DFT results

rhombohedral ordered In0.2Ga0.8P (R3m, #160) was studied in r2SCAN, where its directionally averaged hole effective mass (harmonic mean) equals 0.288 mₑ.
CrB-type tantalum monoboride ([001] axis strained uniaxially by +1.5%) was studied in CHGNet 0.3.0 (machine-learned potential) (remark: without LO-TO splitting), where its highest Γ-point phonon frequency equals 392 cm-1.